YFe2CmO6 [Pmc21] was studied in r2SCAN+U, where its NN Fe–O separation equals 2.00 angstrom, its NN Y–O separation equals 2.25 angstrom and its dNN(Cm–O) equals 2.31 angstrom.

Within r2SCAN+rVV10, rhombohedral Y2SnI2 [R-3m, No. 166] is found to have a me* (∥ ab) of 0.24 m0.

monoclinic K2Cr2TiS6 [C2/m, No. 12] was studied in DFT-r2SCAN, where its mean Cr spin magnetic moment including the spin polarization it induces equals 3 Bohr magnetons.

NiGa2GeO6 [C2/c] was studied in r2SCAN+U, where its Neel temperature equals 7.9 K, its magnetic ordering temperature in the mean-field approximation equals 17 K, its Curie-Weiss temperature θCW equals 12 K, its width of the magnon spectrum equals 8.0 meV, its maximum magnon velocity equals 0.69 km s⁻¹ and its slowest magnon speed equals 0.37 km s⁻¹.